Crystal  Space group  System  Method  Remark  Surface energy per unit area [J/m2]
(10-2) GaK<sub>3</sub>Te<sub>3</sub> surface  P2<sub>1</sub>/c  -  r2SCAN+rVV10  -  0.27
(011) BiSc<sub>4</sub>Se<sub>2</sub> surface  Cmcm  -  r2SCAN meta-GGA  -  0.88
Ti3WMo2B4  Amm2  (111) surface  r2SCAN meta-GGA  -  3.37
(110) orthorhombic ZnSiN<sub>2</sub> surface  -  -  r2SCAN meta-GGA  may be polar  2.33
(10-12) SnInAg<sub>2</sub>Nd<sub>2</sub> surface  P3m1  -  r2SCAN+rVV10  -  1.08
(210) Sc<sub>5</sub>Te<sub>4</sub> surface  I4/m  -  r2SCAN meta-GGA  -  0.45
(211) CuAg<sub>2</sub>AsSe<sub>4</sub> surface  I-42m  -  r2SCAN+rVV10  -  0.39
(112) AlCu<sub>3</sub>S<sub>4</sub> surface  I-42m  -  r2SCAN meta-GGA  -  0.63
Bi3Nb12WO36  P1  (001) surface  r2SCAN meta-GGA  -  0.83
(20-21) Cu<sub>4</sub>Hf<sub>3</sub>Si<sub>2</sub> surface  P-62m  -  GGA-PBEsol  -  2.22
(101) Mg<sub>4</sub>Cu<sub>8</sub>Ge<sub>4</sub>Te<sub>15</sub>Cl surface  Cm  -  GGA-PBEsol  -  0.33
(011) W<sub>2</sub>Ag<sub>2</sub>O<sub>7</sub> surface  P-1  -  r2SCAN meta-GGA  -  0.46